Computed values

According to hybrid DFT (HSE06), Eu2Pb in Pnma has a theoretical E_gap of 0.00 eV.

At the hybrid DFT (HSE06) level, LuAgSn in P63mc shows a theoretical E_gap of 0.00 eV.